Formula & Case & Theory & Remark & Oxygen-17 quadrupolar coupling C_Q [MHz] & EFG asymmetry parameter η \\
\hline
amorphous InGaZnO4 (cooled at 270 K/ps) & O atom (bonded to 2 In, 1 Ga and 1 Zn; 3.57 Å from the defect) at an O vacancy holding two H (charge +2; as one H on metal and a hydroxyl; the missing O was bonded to 1 In, 1 Ga and 2 Zn; nearest metals Ga at 1.8 Å, Zn at 2.1 Å, In at 2.3 Å, Zn at 2.5 Å and Zn at 3.3 Å) & r2SCAN meta-GGA & such values missed their lab check; a learned potential made the glass & 2.42 & 0.76 \\